First-principles data

With HSE06, we obtain for the (001) surface of beta-CsBiS2 in P21/c (7.2 Å film) an average nearest-neighbor distance of 2.722 Å, a distance between the top and bottom atomic planes of the slab of 6.339 Å and a smallest interatomic separation of 2.438 Å.
Calculations on a slab cut parallel to the (101̄0) plane of Y₃PSe₂ (approximately 14 Å thick, {211} in cubic notation, with scandium replacing the outermost yttrium) with PBEsol yield an average nearest-neighbor distance of 2.710 Å, a thickness excluding van der Waals radii of 12.71 Å and a substituent–host NN distance in the slab of 2.527 Å.
With r2SCAN, we obtain for the (110) face of Zr₃NbN₃ in Cmcm (12.6 Å thin film) an average nearest-neighbor distance of 2.174 Å, a distance between the top and bottom atomic planes of the slab of 11.15 Å and a smallest interatomic separation of 2.096 Å.
Calculations on the (100) face of HgS in P4₂/mnm (14.3 Å thin film) with r2SCAN yield an average nearest-neighbor distance of 2.500 Å, a distance between the top and bottom atomic planes of the slab of 11.73 Å and a smallest interatomic separation of 2.448 Å.
Calculations on the (010) face of V₂Se₃ in P2₁/m (11.4 Å thin film) with PBEsol yield an average nearest-neighbor distance of 2.375 Å, a distance between the top and bottom atomic planes of the slab of 10.61 Å and a smallest interatomic separation of 2.279 Å.
With r2SCAN, we obtain for the (101) face of RhCu₄Al₅ in P4/m (10.9 Å thin film) an average nearest-neighbor distance of 2.480 Å, a distance between the top and bottom atomic planes of the slab of 10.08 Å and a smallest interatomic separation of 2.410 Å.
Calculations on the (112̄0) face of Ca₄N₂ClI in R3̄m (3.7 Å thin film) with HSE06 yield an average nearest-neighbor distance of 2.424 Å, a distance between the top and bottom atomic planes of the slab of 3.173 Å and a smallest interatomic separation of 2.207 Å.
Calculations on a slab cut parallel to the (101̄1) plane of Mo₂O₃ (thickness ~10 Å, S replacing the outermost O atoms) with PBEsol yield an average nearest-neighbor distance of 2.034 Å, a thickness excluding van der Waals radii of 11.09 Å and a substituent–host NN distance in the slab of 2.340 Å.
Calculations on the (100) face of NbMo in P4/nmm (6.8 Å thin film) with r2SCAN yield an average nearest-neighbor distance of 2.715 Å, a distance between the top and bottom atomic planes of the slab of 4.602 Å and a smallest interatomic separation of 2.661 Å.
With HSE06+D3, we obtain for an ultrathin sheet of CaS₂O₆ in R3 (2L) an average nearest-neighbor distance of 1.545 Å, a thickness excluding van der Waals radii of 8.645 Å and a mean interlayer spacing ⟨d⟩ of 5.826 Å.
With HSE06, we obtain for the (010) surface of Fr4RbBr5 in Immm (7.3 Å film) an average nearest-neighbor distance of 3.587 Å, a distance between the top and bottom atomic planes of the slab of 4.097 Å and a smallest interatomic separation of 3.437 Å.
Calculations on the (010) face of ordered Cd₀.₄Zn₀.₆S in Cm (7.8 Å thin film) with HSE06 yield an average nearest-neighbor distance of 2.332 Å, a distance between the top and bottom atomic planes of the slab of 6.502 Å and a smallest interatomic separation of 2.264 Å.
With r2SCAN, we obtain for the (10-10) surface of WCo4Al in P-3m1 (8.0 Å film) an average nearest-neighbor distance of 2.394 Å, a distance between the top and bottom atomic planes of the slab of 6.953 Å and a smallest interatomic separation of 2.264 Å.
Calculations on the (10-10) surface of SmOs2 in P63/mmc (4.6 Å film) with PBEsol yield an average nearest-neighbor distance of 2.657 Å, a distance between the top and bottom atomic planes of the slab of 3.511 Å and a smallest interatomic separation of 2.337 Å.
With r2SCAN, we obtain for the (112̄0) face of BaNiCu₂ in R3m (4.2 Å thin film) an average nearest-neighbor distance of 2.457 Å, a distance between the top and bottom atomic planes of the slab of 2.525 Å and a smallest interatomic separation of 2.305 Å.
With PBEsol, we obtain for a slab cut parallel to the (001) plane of Pb₂RuBiO₆ (thickness ≈ 8 Å, indices referred to the ordered cell, Ba substituted for the outermost Pb) an average nearest-neighbor distance of 2.064 Å, a thickness excluding van der Waals radii of 7.757 Å and a substituent–host NN distance in the slab of 2.455 Å.
With r2SCAN, we obtain for the (101) face of Hf₄CuGa in P4/mcc (4.0 Å thin film) an average nearest-neighbor distance of 2.688 Å, a distance between the top and bottom atomic planes of the slab of 2.527 Å and a smallest interatomic separation of 2.520 Å.
Calculations on the (110) face of HfPtNiIn in F4̄3m (9.0 Å thin film) with r2SCAN yield an average nearest-neighbor distance of 2.655 Å, a distance between the top and bottom atomic planes of the slab of 7.241 Å and a smallest interatomic separation of 2.591 Å.
Calculations on the (10-10) surface of HfNiAl in P-62m (5.9 Å film) with r2SCAN yield an average nearest-neighbor distance of 2.509 Å, a distance between the top and bottom atomic planes of the slab of 4.560 Å and a smallest interatomic separation of 2.386 Å.
Calculations on the (112̄0) face of AgAsO₃ in R3̄ (9.8 Å thin film) with PBEsol yield an average nearest-neighbor distance of 1.881 Å, a distance between the top and bottom atomic planes of the slab of 10.07 Å and a smallest interatomic separation of 1.673 Å.
With HSE06, we obtain for the (100) surface of Ag2B2SSe3 in C2 (4.5 Å film) an average nearest-neighbor distance of 2.078 Å, a distance between the top and bottom atomic planes of the slab of 5.044 Å and a smallest interatomic separation of 1.871 Å.
With HSE06, we obtain for the (010) face of Mg₂ZrO₄ in C2/m (6.6 Å thin film) an average nearest-neighbor distance of 1.947 Å, a distance between the top and bottom atomic planes of the slab of 5.130 Å and a smallest interatomic separation of 1.890 Å.
Calculations on the (100) surface of Ga2AlNP2 in I-4m2 (5.5 Å film) with HSE06 yield an average nearest-neighbor distance of 2.134 Å, a distance between the top and bottom atomic planes of the slab of 4.308 Å and a smallest interatomic separation of 1.944 Å.
With r2SCAN+D3(BJ), we obtain for an ultrathin sheet of Al₃B₅N₅P₃ in Cm (2L) an average nearest-neighbor distance of 1.665 Å.
With r2SCAN, we obtain for the (100) face of CaMnIrGe₂ in I4̄m2 (4.0 Å thin film) an average nearest-neighbor distance of 2.591 Å, a distance between the top and bottom atomic planes of the slab of 3.368 Å and a smallest interatomic separation of 2.406 Å.
Calculations on the (101) face of Zr₂BiO₂ in I4/mmm (10.6 Å thin film) with r2SCAN yield an average nearest-neighbor distance of 2.284 Å, a distance between the top and bottom atomic planes of the slab of 9.052 Å and a smallest interatomic separation of 1.987 Å.
With r2SCAN, we obtain for the (112̄0) face of Ta₃Se₄ in P6₃/m (10.0 Å thin film) an average nearest-neighbor distance of 2.530 Å, a distance between the top and bottom atomic planes of the slab of 10.65 Å and a smallest interatomic separation of 2.356 Å.
With r2SCAN, we obtain for the (11-20) surface of Ti4GaC2Se in P-6m2 (6.3 Å film) an average nearest-neighbor distance of 2.182 Å, a distance between the top and bottom atomic planes of the slab of 6.041 Å and a smallest interatomic separation of 2.010 Å.
With r2SCAN, we obtain for the (010) face of VW₂GeSi₅ in Fmm2 (6.8 Å thin film) an average nearest-neighbor distance of 2.491 Å, a distance between the top and bottom atomic planes of the slab of 4.744 Å and a smallest interatomic separation of 2.466 Å.
Calculations on an ultrathin sheet of TaSSe in R3m (2L) with r2SCAN+D3(BJ) yield an average nearest-neighbor distance of 2.510 Å, a thickness excluding van der Waals radii of 9.509 Å and a mean interlayer spacing ⟨d⟩ of 6.298 Å.
With r2SCAN, we obtain for the (001) face of Y₆AuAg₅ in P2/m (15.2 Å thin film) an average nearest-neighbor distance of 3.019 Å, a distance between the top and bottom atomic planes of the slab of 12.84 Å and a smallest interatomic separation of 2.986 Å.
With HSE06, we obtain for the (010) surface of BaCu2Te2 in Pnma (8.8 Å film) an average nearest-neighbor distance of 2.746 Å, a distance between the top and bottom atomic planes of the slab of 7.358 Å and a smallest interatomic separation of 2.593 Å.